Crystal & Case & Method & Restoring force F acting on the recoiling F atom at 6.53 fs [eV/Å] & Restoring force F acting on the recoiling F atom at 14.21 fs [eV/Å] & Restoring force F acting on the recoiling F atom at 23.13 fs [eV/Å] & Restoring force F acting on the recoiling F atom at 33.63 fs [eV/Å] & Restoring force F acting on the recoiling F atom at 45.63 fs [eV/Å] & Restoring force F acting on the recoiling F atom at 60.63 fs [eV/Å] \\
\hline
H/Si(110) (initially one H atop each surface Si) with 0.8 × 10¹⁴ cm⁻² of added HF & recoil ejection of F from the surface, kick along the outward normal to the F atom, which has 1 F-Si bond to the surface and is outermost, 1.25 nm² cell at 0 K, one trajectory after a recoil of 7.243 eV & r2SCAN molecular dynamics & 3.84 & 3.16 & 2.23 & 1.21 & 0.75 & 0.42 \\